Simulation summary

- HfZr3Ge4Si4 [C222]: PET-OMat-S (machine-learned potential) formation energy from the elements -0.5 eV per atom
- MgZnSe2 [P3m1]: DFT-LDA (remark: doubtful: it includes the strain energy of another functional's geometry) formation energy from the elements -0.9 eV per atom
- AlGa2InSb4 [Cm, No. 8]: SevenNet-l3i5+D3(BJ) (machine-learned potential) formation energy from the elements -0.1 eV per atom
- MnPSe3 [C2/m]: MACE-MPA-0 (machine-learned potential) (remark: doubtful: it includes the strain energy of another functional's geometry) formation energy from the elements -0.3 eV per atom
- CuPt-ordered In2AsSb [R3m]: DFT-LDA formation energy from the elements -0.1 eV per atom
- Cr4MnVO8 [F-43m]: TPSS (remark: not the ground state; doubtful: it includes the strain energy of another functional's geometry) formation energy from the elements -1.8 eV per atom
- OsRu3GeSn3 [P1, No. 1]: MACE-MPA-0 (machine-learned potential) formation energy from the elements 0.0 eV per atom
- ZrP2S6 [P42/m, No. 84]: BLYP (remark: doubtful: it includes the strain energy of another functional's geometry) formation energy from the elements -0.6 eV per atom
- calcium fluoride hydride (CaHF) [F-43m, No. 216]: r²SCAN (remark: doubtful: it includes the strain energy of another functional's geometry) formation energy from the elements -2.4 eV per atom
- CoMnB2 [Pmc21, No. 26]: GGA-PBEsol formation energy from the elements -0.5 eV per atom
- PtPdSTe [R3m, No. 160]: optB88-vdW formation energy from the elements -0.2 eV per atom
- hexagonal germanium oxide: r²SCAN (remark: doubtful: it includes the strain energy of another functional's geometry) formation energy from the elements -1.7 eV per atom [measured: formation enthalpy = -537.6 kJ/mol (hexagonal)]
- ordered MoS1.5Te0.5, 2D form: LAK (remark: doubtful: it includes the strain energy of another functional's geometry) formation energy from the elements -0.7 eV per atom
- GaP3O9 [Cc]: MACE-MPA-0+D3(BJ) (machine-learned potential) formation energy from the elements -2.3 eV per atom
- titanium orthosilicate (TiSiO4) [P21, No. 4]: GGA-PBE (remark: doubtful: it includes the strain energy of another functional's geometry) formation energy from the elements -2.9 eV per atom
- rock-salt RbF [Fm-3m]: r²SCAN (remark: doubtful: it includes the strain energy of another functional's geometry) formation energy from the elements -2.9 eV per atom [measured: formation enthalpy = -133 kcal/mol, or -2.88 eV/atom (298 K)]